Task: estimate the LAK result for Ca2PbCl6 (space group P-31m) (-1.5% biaxial strain in the (0001) plane).
Answer: calculated Eg^dir 4.636 eV